Computed values

- gaseous Co(NO)(PMe3), name: nitrosyl(trimethylphosphine)cobalt: ωB97M-V//ωB97X-D3(BJ) (remark: not checked against measurements; spin-contaminated; a ground state's spin is unsure) adiabatic ionisation energy 5.84 eV
- gaseous BMe2(NC4H8), name: dimethyl(pyrrolidino)borane: r2SCAN-D4//ωB97X-D3(BJ) (remark: not checked against measurements) adiabatic ionisation energy 7.86 eV
- gaseous V(NtBu)Br3, name: tribromo(tert-butylimido)vanadium: B2GP-PLYP-D3(BJ)//ωB97X-D3(BJ) (remark: not checked against measurements) adiabatic ionisation energy 9.58 eV
- gaseous Y(OH)(OiPr), name: hydroxo(isopropoxo)yttrium: ωB97M-V//ωB97X-D3(BJ) (remark: not checked against measurements) adiabatic ionisation energy 5.42 eV
- gaseous Ti(tBu)(OMe)2, name: (tert-butyl)dimethoxotitanium: ωB97M-V//ωB97X-D3(BJ) (remark: not checked against measurements) adiabatic ionisation energy 6.03 eV
- gaseous Cr(CO)3(N2), name: tricarbonyl(dinitrogen)chromium: ωB97M-V//ωB97X-D3(BJ) (remark: not checked against measurements) adiabatic ionisation energy 5.89 eV
- gaseous LaCl2(thf), name: dichloro(tetrahydrofuran)lanthanum: ωB97M-V//ωB97X-D3(BJ) (remark: not checked against measurements) adiabatic ionisation energy 4.81 eV